Simulation summary

## PdSe₂ (Pa3̄, cubic)
r2SCAN results
remark: doubtful: it includes the strain energy of another functional's geometry
E_form: -0.3 eV per atom

## CoN (F-43m)
PBE results
N(E) within ~0.2 eV of E_F: 0.755 states/eV per atom
average Fermi velocity: 4.825 10⁵ m/s

## ordered In₀.₅AlGa₀.₅O₃ (R3, rhombohedral)
PBE results
E_mix (ref. InAl₃O₆ and InGa₃O₆, both R3): 11.50 meV per atom

## ordered In₀.₂Ga₀.₈N (I4̄, tetragonal), neutral nitrogen-site vacancy (next to 3 Ga and 1 In), 30-atom supercell, referenced to the pure elements
PET-OMat-S (machine-learned potential) results
energy of formation: 2.1 eV